Simulation summary

Task: estimate the RPBE at r2SCAN's lattice result for H at an interstitial site (H_i) in corundum (aluminum oxide) (charge state -1, S6 symmetry).
Answer: average H–Al bond length over 2 bonds to the defect H 1.659 angstrom

Task: estimate the RPBE at r2SCAN's lattice result for a vacancy of O next to interstitial H in rhombohedral LaAlO3 (R-3c) (charge +1, C2 symmetry) (remark: the H fills the vacancy).
Answer: mean bond length d_H–Al from the defect H to its 2 nearest Al atoms (80-atom host supercell, 1×1×1 k-mesh) 1.987 angstrom